Crystal, Symmetry, Functional, Remark, Highest optical phonon frequency at Γ [1/cm]
Al3Pd2Y, P6/mmm, PET-OMAD-S (machine-learned potential), without LO-TO splitting, 450
SnZn2SiP4, I-4, PET-OMat-S (machine-learned potential), without LO-TO splitting, 443
Ga5RhFe4, P4/mmm, PET-OMat-S (machine-learned potential), without LO-TO splitting, 250
InCd4Ba2Si3, P-4m2, HSE06, without LO-TO splitting, 300